Calculated properties

Sn4SiGe3 [Pmm2], neutral V_Ge (next to 2 Ge and 2 Sn), 32-atom supercell, referenced to the pure elements by revTPSS (remark: doubtful: it includes the strain energy of another functional's geometry) -> energy of formation 0.60 eV
SnGe2Si3N8 [R-3m], neutral Ge-on-Si antisite, 28-atom cell, from the pure elements by DFT-LDA (remark: doubtful: it includes the strain energy of another functional's geometry) -> energy of formation 2.43 eV